Calculated properties

An O atom (bonded to 2 In and 1 Ga; 3.69 Å from the defect) at an O vacancy holding one H (charge +1; as H on metal; the missing O was bonded to 3 In and 1 Ga; nearest metals In at 1.9 Å, In at 2.1 Å, Ga at 2.4 Å, In at 2.4 Å and Ga at 3.3 Å) in InGaZnO$_{4}$ with an amorphous structure was studied in r2SCAN (remark: such values missed their lab check; a learned potential made the glass; includes a lasting rearrangement of the glass), where its quadrupole coupling C_Q of ¹⁷O equals 4.43 MHz and its field-gradient asymmetry η equals 0.07.
An O atom (bonded to 3 In and 1 Ga; 3.45 Å from the defect) at interstitial H (charge +1; as a hydroxyl; nearest metals Ga at 2.4 Å, In at 2.6 Å, Ga at 2.9 Å, In at 3.0 Å and In at 3.2 Å) in amorphous InGaO_x (In/Ga = 1/1) was studied in HSE06 on r2SCAN geometries (remark: such values missed their lab check; a learned potential made the glass), where its quadrupole coupling C_Q of ¹⁷O equals -2.40 MHz.
An O atom (bonded to 2 Ga and 1 Zn; 3.92 Å from the defect) at interstitial H (charge +1; as a hydroxyl; nearest metals Ga at 2.4 Å, Ga at 2.4 Å, Ga at 2.7 Å, Ga at 2.8 Å and Ga at 3.2 Å) in amorphous In-Ga-Zn oxide (In:Ga:Zn = 1:2:1) was studied in LAK on r2SCAN geometries (remark: such values missed their lab check; a learned potential made the glass; includes a lasting rearrangement of the glass), where its quadrupole coupling C_Q of ¹⁷O equals 5.55 MHz.
An O atom (bonded to 3 In and 1 Ga at 1.84 to 2.27 Å) in a-In–Ga–Zn–O with cation ratio In:Ga:Zn = 2:2:1 (non-defective cell, melt-quench realization 8) was studied in LAK on r2SCAN geometries (remark: such values missed their lab check; a learned potential made the glass), where its quadrupole coupling C_Q of ¹⁷O equals -2.53 MHz.
An O atom (bonded to 4 Zn; 3.40 Å from the defect) at an O vacancy holding one H (charge +1; as H on metal; the missing O was bonded to 2 In and 2 Zn; nearest metals Zn at 1.8 Å, In at 2.1 Å, In at 2.5 Å, Zn at 2.6 Å and In at 3.1 Å) in a-In–Ga–Zn–O with cation ratio In:Ga:Zn = 3:1:2 was studied in LAK on r2SCAN geometries (remark: such values missed their lab check; a learned potential made the glass), where its quadrupole coupling C_Q of ¹⁷O equals 1.95 MHz.
Within r2SCAN with semicore states, an O atom (bonded to 1 In and 3 Zn at 1.97 to 2.24 Å) in amorphous In-Zn oxide (In:Zn = 1:3) (defect-free, quenched sample 4) (remark: such values missed their lab check; a learned potential made the glass) is found to have a quadrupole coupling C_Q of ¹⁷O of 2.41 MHz.
An O atom (bonded to 2 In and 1 Ga; 2.46 Å from the defect) at interstitial H (charge -1; as H on metal; nearest metals Ga at 1.7 Å, In at 1.9 Å, Zn at 2.7 Å, In at 3.1 Å and Zn at 3.2 Å) in a-In–Ga–Zn–O with cation ratio In:Ga:Zn = 1:1:2 was studied in HSE06 on r2SCAN geometries (remark: such values missed their lab check; a learned potential made the glass; usually not the lowest form at this charge), where its quadrupole coupling C_Q of ¹⁷O equals 5.96 MHz.
Within LAK on r2SCAN geometries, an O atom (bonded to 4 In; 2.83 Å from the defect) (the lower in coupling of 2 such) at an O vacancy holding one H (charge +1; as H on metal; the missing O was bonded to 4 In; nearest metals In at 1.9 Å, In at 2.2 Å, In at 2.3 Å, In at 2.5 Å and In at 3.7 Å) in In$_{2}$O$_{3}$ with an amorphous structure (remark: such values missed their lab check; a learned potential made the glass) is found to have a quadrupole coupling C_Q of ¹⁷O of 1.83 MHz.